Computed values

crystal  space group  theory  result
PdRh2Te4  C2/m  r²SCAN  unscreened intraband plasma energy 3.68 eV; lowest principal unscreened plasma frequency 2.85 eV; lowest bulk plasmon energy 18.75 eV; plasmonic figure of merit −ε′/ε″ at 633 nm 0.29; percentage of solar radiation absorbed by an opaque slab 43 %; visible light transmittance of a 10 nm film 29 %
Mn12Th  I-4m2, tetragonal  r²SCAN  shortest Mn–Mn bond length 2.52 angstrom; Th–Mn nearest-neighbor distance 3.18 angstrom